Computed values

hexagonal WNi2 (P6/mmm) by LDA (remark: without LO-TO splitting) => maximum zone-center phonon frequency (no LO-TO splitting) 337 cm⁻¹